* pyrite-type MgTe₂: DFT (PBE) magnetization M 0.00 μB per atom
* HfCu (No. 221): DFT (PBE) ρ_calc 11.77 g/cm³, formation energy ΔEcp relative to the most competing phases 78 meV per atom, cohesive energy 5.06 eV per atom, DOS at the Fermi level 1.12 per eV per atom
* Ba₅(O₂)₄(OH)₂ (No. 1): r2SCAN meta-GGA Young modulus 81 GPa
* SbNH3Cl5 (P1): optB86b-vdW magnetization M 0.00 μB per atom